DFT results

Q: What does r²SCAN+D3(BJ)-ATM give for Zr4AsSeS4 in Cm (remark: doubtful: it includes the strain energy of another functional's geometry)?
A: The energy of mixing from Zr4AsSe5 and Zr4AsS5 in the C2/m structure is -6.397 meV/atom.